Calculated properties

formula  symmetry  case  method  remark  calculated band gap [eV]  observed
UReO6  P4/mmm  -  HISS  -  0.00  -
cubic HfIrCoAl intermetallic  F-43m, No. 216  (110) surface, 8.7 Å thick film  DFT-HSE06  -  0.00  -
orthorhombic Ta3W2Mo3 intermetallic  Immm, No. 71  (010) surface, 6.7 Å thick film  DFT-PBEsol  -  0.00  -
monoclinic Pt2S3Se  P21/m, No. 11  -  sX-LDA  -  0.48  -
monoclinic barium indium gallium germanide BaInGa2Ge  C2, No. 5  -  DFT (LDA)  -  0.00  -
hexagonal GaHf4GeC2  P-6m2, No. 187  -  HISS  -  0.00  -
tetragonal Ni5Cu intermetallic  P4/mmm, No. 123  (101) surface, 9.6 Å thick film  DFT-PBEsol  -  0.00  -
KNa2P  Fm-3m  (110) surface, 5.1 Å film  DFT-HSE06  -  0.59  -
O3-type sodium titanium disulfide  -  (11-20) surface, 6.9 Å thick film  DFT-HSE06  doubtful  0.27  -
hexagonal TiZnGa intermetallic  P63/mmc, No. 194  (11-20) surface, 8.4 Å thick film  DFT-r2SCAN  -  0.00  -
HfZrIrNi  F-43m  -  HSE12s  -  0.00  -
rhombohedral Pd2AuBi4 intermetallic  R-3m, No. 166  (10-11) surface, 7.8 Å thick film  r2SCAN+SOC  -  0.00  -
orthorhombic SnAg3  -  -  GAM  -  0.00  band gap = 0 eV (a metal, no gap)
triclinic NiIrCu12 intermetallic  P-1, No. 2  -  DFT-HSE06  -  0.00  -
tetragonal magnesium lanthanum rhodium germanide MgLaRhGe2  I-4m2, No. 119  -  HSEsol  -  0.00  -
orthorhombic Ru2Co2NiAl5 intermetallic  Amm2, No. 38  (010) surface, 8.1 Å thick film  DFT-HSE06  -  0.00  -